DFT results

[r²SCAN] NbPt8 (I4/mmm, no. 139): absorption of a small sphere in water (400 to 700 nm) = 8.7 μm²/μm³, absorption of a small sphere in water (700 to 1350 nm) = 3.3 μm²/μm³
[r2SCAN+rVV10] Bi2Te (P-3m1, no. 164): resistivity times mean free path along worst axis = 971 ×10⁻¹⁶ Ω m²
[r²SCAN] HfZrNbAu (P4mm, no. 99): states at the Fermi level = 0.91 per eV per atom
[r2SCAN+U] BiV2O6 (P-1, no. 2): elastic constant (C24) = 11.6 GPa, elastic constant (C25) = 15.3 GPa, elastic constant (C26) = -15.6 GPa, elastic constant (C34) = 12.3 GPa, elastic constant (C35) = -24.0 GPa, elastic constant (C36) = -17.1 GPa
[r2SCAN+rVV10] CsCoAmS3 (Cmcm, no. 63): net moment = 0.00 μB per atom
[r2SCAN+U+rVV10] RbCuAuBr6 (P1, no. 1): other spins edge below the valence band top = 0.12 eV, other spins edge above the conduction band bottom = 0.39 eV
[r²SCAN] YbCuSi (P63/mmc, no. 194): states at the Fermi level = 1.56 per eV per atom
[r2SCAN+rVV10] SrMnC (P4/nmm, no. 129): largest spin moment within a sphere = 1.94 μB
[r²SCAN] CaAu2Ge2 (I4/mmm, no. 139): quadrupole coupling size (Ge) = 9.08 MHz, highest NQR line (Ge) = 1.51 MHz
[r²SCAN] Rb2Na2CmO4 (C2/m, no. 12): energy above hull = 4 meV/atom, cohesive energy = 4.02 eV/atom, density = 5.27 g/cm³, net moment = 0.00 μB per formula unit, formation energy with spin-orbit coupling = -1.957 eV/atom
[HSE] Li5CrBr4Cl4 (Cmmm, no. 65): calculated least direct gap = 3.30 eV
[r2SCAN+U] Fe3Sb(PO4)4 (Pm, no. 6): net moment = 0.00 μB per atom
[r²SCAN] AgZn15 (P-6m2): colour CIELAB (L*) = 91, colour CIELAB (a*) = 0.00, colour CIELAB (b*) = -4, colour CIELAB (C*) = 4
[r²SCAN] Ta4V2C3As3 (C2/c, no. 15): log moment slope with log volume = 7.42, hydrostatic bulk modulus = 211 GPa
[r²SCAN] CsB5O8 (Pnma): calculated least direct gap = 6.76 eV
[r2SCAN+rVV10] SrPdSb (I41md, no. 109): mean Bader basin volume (Sr) = 19.7 Å³, mean Bader basin volume (Pd) = 27.4 Å³, mean Bader basin volume (Sb) = 33.0 Å³
[r²SCAN] Pd4Ag3Te (I4/mmm, no. 139): states at the Fermi level = 0.42 per eV per atom
[r²SCAN] TaMn2B4 (Immm, no. 71): mean Bader charge (Ta) = 1.61 e, mean Bader charge (Mn) = 0.72 e, mean Bader charge (B) = -0.76 e
[r²SCAN] Hf2RuAl3 (R-3m, no. 166): colour CIELAB (L*) = 78, colour CIELAB (a*) = 0.00, colour CIELAB (b*) = 6, colour CIELAB (C*) = 6
[HSE] C10H8N2O4Zn (P-1, no. 2): calculated band gap = 3.87 eV
[r²SCAN] Na3AgF7 (Cm, no. 8): volume = 13.7 Å³ per atom
[r2SCAN+rVV10] KHgRuCl6 (P312, no. 149): volume = 27.6 Å³ per atom
[r²SCAN] Ca3Au8Bi (R3m): colour CIELAB (L*) = 81, colour CIELAB (a*) = 4, colour CIELAB (b*) = 3, colour CIELAB (C*) = 5
[r²SCAN] Zr2TiNi2Pd2As4 (Pm, no. 6): mean Bader basin volume (Zr) = 13.7 Å³, mean Bader basin volume (Ti) = 10.6 Å³, mean Bader basin volume (Ni) = 13.0 Å³, mean Bader basin volume (Pd) = 17.6 Å³, mean Bader basin volume (As) = 20.5 Å³